compound & space group & case & theory & remark & result & observed \\
\hline
BaGdCuO2(BO3) & P4bm & (001) surface & r²SCAN & may be polar & surface energy 0.94 J m⁻² & - \\
MgPd4Au4(110) surface & I4/mmm, No. 139 & - & r²SCAN & - & electron work function 5.03 eV & - \\
CaFe6Ga6 & Immm, No. 71 & - & r²SCAN & the magnetic order is undecided & largest atomic magnetic moment 2.51 Bohr magnetons; μ_0M 0.00 T; abs((N_↑ − N_↓)/(N_↑ + N_↓)) at E_F 0.00 %; energy of the lowest non-ferromagnetic order relative to the ferromagnetic state 0.0 meV per magnetic atom & - \\
zinc-blende indium arsenide(311) surface & - & - & r2SCAN+rVV10 & - & surface energy 0.85 J m⁻² & InAs (F-43m): surface energy 0.43 J/m² (single crystal, (110) face, indentation) \\
Zn8Te7S & F-43m, No. 216 & - & HSE06 & - & calculated energy band gap 1.68 eV & - \\
RbRh5S8 & C2/m, No. 12 & - & HSE06 & - & net spin moment 0.00 μB/atom & - \\
ScGa3S6 & R3, No. 146 & - & r²SCAN & - & net spin moment 0.00 μB/atom & - \\
MgMoF6 & R-3 & - & r2SCAN+U & the magnetic order is undecided & net spin moment 0.25 μB/atom & - \\